Calculated properties

Compound, Symmetry, System, Theory, Remark, Result
CsDyZnSe3, Cmcm, -, HSE06 hybrid DFT, 4f levels left out, calculated energy gap 3.07 eV
MoGa3Al12Sb15P, R3m, -, r2SCAN+rVV10, the magnetic order is undecided, highest magnetic moment on any atom 1.85 μB; saturation magnetization 0.04 T; energy advantage of parallel spin alignment over the best alternative arrangement -4 meV per magnetic atom
CuAl2BO6, Pnma, -, r2SCAN+U, -, volume 8.5 Å³/atom
ZnCO3, P3121, -, r2SCAN meta-GGA, -, net spin moment 0.00 Bohr magnetons per atom
Ba3BiO5, P21, "neutral Ba vacancy, Ba-rich", r2SCAN+rVV10, -, defect formation enthalpy ΔH_f 5.55 eV
AgBiSe2, Fd-3m, -, r2SCAN meta-GGA, -, bulk elastic modulus 61 GPa
Ti4ON3, R-3m, -, r2SCAN meta-GGA, -, density ρ 5.41 g/cm^3; E_compound − E_competing phases 30 meV per atom; cohesive energy 6.62 eV atom⁻¹; D(E_F) 0.42 per eV per atom
YAgO2, R-3m, -, an optimally tuned hybrid (PBE-based), -, optimally tuned short-range exact-exchange fraction 24.8 %; spread of the WF selected for tuning 1.16 Å²
KNa11Rh6F36, P1, -, r2SCAN meta-GGA, -, calculated energy gap 0.38 eV
Cu3Mg2AsO6, C2/m, -, HSE06 hybrid DFT, -, calculated energy gap 2.45 eV
In3Ga3Al2As8, I-43m, -, r2SCAN+rVV10, -, shear modulus 38 GPa; Young's modulus of elasticity 97 GPa
Be3N2, P6_3/mmc, -, r2SCAN meta-GGA, -, net spin moment 0.00 Bohr magnetons per atom
Co2FeSi, Fm-3m, "(110) surface, slab: large", RPBE, -, C adsorption energy (RPBE) 1.77 eV; O adsorption energy (RPBE) -0.07 eV; RPBE adsorption energy of C relative to that of O 1.83 eV
MoTe2O7, Pmn2_1, -, r2SCAN+rVV10, -, formation enthalpy -1.48 eV atom⁻¹
NaLiTiCl6, R-3, (0001) surface, r2SCAN+rVV10, -, semilocal ionization energy 8.26 eV; E_vac − E_CBM (semilocal DFT) 5.57 eV
Ga2ZrSn4O13, P2/m, -, HSE06 hybrid DFT, -, calculated energy gap 3.10 eV
Ta3O6N, Cm, -, HSE06 hybrid DFT, -, formation enthalpy -2.67 eV atom⁻¹
LiCuO2, P-4m2, -, r2SCAN+U+rVV10, -, density ρ 4.48 g/cm^3; E_compound − E_competing phases 57 meV per atom
Y2HfO5, Cmcm, "ion: H, by: interstitial, directions: 1", "r2SCAN (on a learned potential's structures, which DFT didn't relax again where its forces were small, with any size correction from that potential's own relaxations)", -, interstitial H migration barrier along the lowest-energy path 0.47 eV
Ba4Cu3O6(CO3), Imm2, -, r2SCAN+U, -, highest magnetic moment on any atom 0.55 μB; saturation magnetization 0.00 T
Nd7Pt3, P6_3mc, interstitial H (H_i), r2SCAN meta-GGA, 4f moments left out, binding energy of a single interstitial H atom 0.87 eV; change in cell volume induced by one extra hydrogen atom 6.4 Å³; H-induced change in net cell magnetic moment (one atom added) 1.23 μB
CaZrSb2, P-3m1, (01-11) surface, r2SCAN meta-GGA, -, workfunction 3.25 eV
ZrTaN2, P6_3/mmc, interstitial H (H_i), r2SCAN meta-GGA, -, binding energy of a single interstitial H atom -1.29 eV; change in cell volume induced by one extra hydrogen atom 2.7 Å³; H-induced change in net cell magnetic moment (one atom added) 0.00 μB
Li7Ag5Sc4Sn4O20, C2/m, Pd on Ag's site, "the study of a defect (r2SCAN+rVV10, along one configuration coordinate)", -, width of the acceptor-related luminescence band at room temperature 0.43 eV; Huang-Rhys factor of the defect 7.2